defect chalcopyrite cadmium aluminum selenide in I-4, No. 82 was studied in r2SCAN, where its static dielectric constant equals 8.4.